Simulation summary

GdHO (space group R-3m, no. 166) by r2SCAN meta-GGA → ΔEf -2.42 eV/atom
Nb3TiSi2Sn2 (space group P-3m1), P-3m1 order with 20% unlike pairs by OFR2 (remark: doubtful: it includes the strain energy of another functional's geometry) → total energy with respect to the P3m1-ordered phase 1.287 meV/atom
In3La3S4Se2 (space group P1, no. 1) by PET-OMAD-S (machine-learned potential) (remark: without LO-TO splitting) → top zone-centre optical mode 237 cm^-1
β-Ge2Mo by PET-OMAD-S (machine-learned potential) → ΔEf -0.24 eV/atom
GeTaW2 (space group Ama2, no. 40) by SevenNet-0 (machine-learned potential) (remark: without LO-TO splitting) → top zone-centre optical mode 215 cm^-1
BIn5N5Sb (space group Cm, no. 8) by DFT (PBEsol) → density of states N(E) averaged over approximately EF ± 0.4 eV 0.161 states/eV per atom
CoNbRh2 (space group P4/mmm, no. 123) by SevenNet-0 (machine-learned potential) (remark: without LO-TO splitting) → top zone-centre optical mode 200 cm^-1
O8Pd4Sr (space group R-3m, no. 166), (0001) in-plane biaxial strain of +1.5% by BEEF-vdW (remark: doubtful: the average over energy may be far from the value at the Fermi level itself, and can even change the other way) → density of states N(E) averaged over approximately EF ± 0.4 eV 0.790 states/eV per atom
Br2Cl2CuTl2 (space group I4/mmm, no. 139), under biaxial strain of +2% in the (110) plane, other dimensions fixed by MACE-MPA-0 (machine-learned potential) → energy relative to the unstrained structure 1.988 meV/atom, average in-plane stress (tensile positive) 0.464 GPa
C5H12N2S (space group P21/c), at 2 GPa by r2SCAN+D3(BJ) (remark: doubtful: two programs disagree under rVV10) → hole effective mass (harmonic mean over directions) 3.076 m₀
ordered Sc0.75Ga0.25N (space group P-6m2, no. 187) by HSE06 hybrid DFT → computed energy band gap 2.45 eV
ordered Mg0.25Cd0.25Hg0.5Se (space group P-1, no. 2), (010) in-plane biaxial strain of +1.2% by r2SCAN meta-GGA → first-shell Hg bond distance (max.) 2.499 angstrom, strain component in the direction normal to (010) -0.896 %
La4O3 (space group I4/mmm, no. 139), (001) in-plane biaxial strain of -1% by r2SCAN meta-GGA → density of states N(E) averaged over approximately EF ± 0.2 eV 0.612 states/eV per atom, energy relative to the unstrained structure 2.349 meV/atom, average in-plane stress (tensile positive) -2.028 GPa
Nb6MoRu (space group I4/mmm), +2.4% shear strain between [110] and [001] by r2SCAN meta-GGA → density of states N(E) averaged over approximately EF ± 0.2 eV 0.622 states/eV per atom, energy relative to the unstrained structure 1.850 meV/atom, shear stress 1.607 GPa
Bi2FeO6Pb (space group R3, no. 146) by BEEF-vdW → magnetization M 0.20 μ_B/atom
HfTiSe2Te2 (space group C2/m) by rev-vdW-DF2 → computed energy band gap 0.00 eV